First-principles data

wurtzite GaN (P63mc), As on N's site next to P on N's site, charge +1, spin 1/2, about C1 symmetry, nucleus: Ga with 3 N at 1.92 to 1.93 Å and 1 As at 2.29 Å, 2.29 Å from the atom with the most spin, the higher in isotropic coupling's size of 2 such by PBEsol on HSE06 geometries → quadrupole coupling eQVzz/h of ⁶⁹Ga 12.4 MHz, net spin on the atom (in its Voronoi cell) 0.003 electrons